First-principles data

Task: estimate the AM05 result for Mg2CdSc6In3 [No. 12] (+2.4% (100) biaxial strain, out-of-plane dimension fixed).
Answer: density of states within about 0.4 eV of the Fermi level 0.956 states/eV per atom

Task: estimate the hybrid DFT (HSE06) result for NbTaV [No. 74].
Answer: density of states within about 0.4 eV of the Fermi level 0.910 states/eV per atom, highest zone-centre vibration of the computed cell 316.2 cm⁻¹ and energy of mixing from NbV2 and NbTa2 in the Fd-3m structure 5.845 meV/atom

Q: What does hybrid DFT (HSE06) give for Au5Ge [No. 2]?
A: The density of states within about 0.4 eV of the Fermi level is 0.274 states/eV per atom.

Task: estimate the DFT (r2SCAN) result for TiMo2Ga9 [Fmmm].
Answer: density of states within about 0.4 eV of the Fermi level 0.371 states/eV per atom

Q: What does HSEsol give for Rh3Pd3Zn3InGa2 [No. 35] (P = 2 GPa)?
A: The density of states within about 0.4 eV of the Fermi level is 0.243 states/eV per atom.

Task: estimate the DFT-PBEsol result for Pd2SO [No. 69].
Answer: density of states within about 0.4 eV of the Fermi level 0.302 states/eV per atom, shear modulus (Hill average) 23.02 GPa, Young's modulus (Hill average) 65.36 GPa, highest zone-centre vibration of the computed cell 486.4 cm⁻¹, energy of mixing from PdO and PdS in the P42/mmc structure 72.54 meV/atom and Poisson's ratio (Hill average) 0.420

Q: What does rev-vdW-DF2 give for Pb2SiGe3 [No. 156]?
A: The density of states within about 0.4 eV of the Fermi level is 0.165 states/eV per atom.

Task: estimate the vdW-DF3-opt1 result for ZrSnPt3Se10 [P3m1] (at 6 GPa).
Answer: density of states within about 0.4 eV of the Fermi level 0.221 states/eV per atom

Q: What does AM05 give for TaNbGa2 [No. 6]?
A: The density of states within about 0.4 eV of the Fermi level is 0.288 states/eV per atom.

Task: estimate the DFT (LDA) result for Ir4Ni2AlIn5 [No. 139].
Answer: density of states within about 0.4 eV of the Fermi level 0.335 states/eV per atom

Task: estimate the DFT (r2SCAN) result for Co2RhNi3Sc6 [Immm].
Answer: density of states within about 0.4 eV of the Fermi level 0.633 states/eV per atom

Q: What does hybrid DFT (HSE06) give for BaAu2ZnIn [No. 22]?
A: The density of states within about 0.4 eV of the Fermi level is 0.458 states/eV per atom.

Q: What does hybrid DFT (HSE06) give for Zr4Ta4ZnAu3 [No. 107]?
A: The density of states within about 0.4 eV of the Fermi level is 0.672 states/eV per atom.

Task: estimate the HSE06+D3(BJ) result for Ta2Re2S7Se [P3m1].
Answer: density of states within about 0.4 eV of the Fermi level 0.347 states/eV per atom, spin polarisation near the Fermi level 18.23 % and largest spin moment on one atom 0.759 μB

Q: What does BEEF-vdW give for Hf10PbSi [No. 12]?
A: The density of states within about 0.4 eV of the Fermi level is 0.967 states/eV per atom.

Task: estimate the DFT (r2SCAN) result for In4SbN3 [P-43m].
Answer: density of states within about 0.4 eV of the Fermi level 0.321 states/eV per atom and energy of mixing from InSb and InN in the F-43m structure 345.5 meV/atom

Q: What does DFT (LDA) give for Hf3Zr3C [P1]?
A: The density of states within about 0.4 eV of the Fermi level is 0.957 states/eV per atom.

Task: estimate the DFT-PBEsol result for Y3Zn2Al [C2/m].
Answer: density of states within about 0.4 eV of the Fermi level 0.791 states/eV per atom and highest zone-centre vibration of the computed cell 264.1 cm⁻¹

Task: estimate the hybrid DFT (HSE06) result for InGa6N5As2 [No. 160].
Answer: density of states within about 0.4 eV of the Fermi level 0.088 states/eV per atom

Task: estimate the v2-sregTM result for W3ZrTi2N6 [P4/mmm].
Answer: density of states within about 0.4 eV of the Fermi level 0.535 states/eV per atom

Q: What does DFT-PBEsol give for SnP [No. 8]?
A: The density of states within about 0.4 eV of the Fermi level is 0.102 states/eV per atom.

Q: What does r2SCAN+rVV10 give for Ba2Y2AsP [No. 74]?
A: The density of states within about 0.4 eV of the Fermi level is 0.830 states/eV per atom.

Q: What does hybrid DFT (HSE06) give for TiAl [Pnma]?
A: The density of states within about 0.4 eV of the Fermi level is 0.415 states/eV per atom.

Task: estimate the hybrid DFT (HSE06) result for Au4InPd7 [P-43m].
Answer: density of states within about 0.4 eV of the Fermi level 0.464 states/eV per atom and highest zone-centre vibration of the computed cell 185.7 cm⁻¹